First-principles data

Task: estimate the rev-vdW-DF2 result for BN adsorbed on Rh(211).
Answer: minimum adsorbate–surface B–Rh distance 2.14 Å, minimum adsorbate–surface N–Rh distance 1.98 Å and intramolecular B–N bond length of the adsorbed species 1.41 Å